DFT results

GaN(10-10), with one OH on each top Ga and one H on each top N, after adsorbing 8.1 HF per nm², 0.99 nm² cell
functional: r2SCAN+rVV10
remark: a rebuilt layer, which a real surface needn't reach; from a provisional projection
bond-averaged F-Ga ICOHP for added F atoms with Ga coordination number 1: -5.75 eV
mean F-Ga bond order (ICOBI) for added F bonded to 1 Ga: 0.50

initially clean GaAs(110) after adsorption of 11.8 F atoms per nm², 1.35 nm² slab cell
functional: r2SCAN+rVV10
remark: a rebuilt layer, which a real surface needn't reach; from a provisional projection
bond-averaged F-Ga ICOHP for added F atoms with Ga coordination number 2: -4.62 eV
mean F-Ga bond order (ICOBI) for added F bonded to 2 Ga: 0.40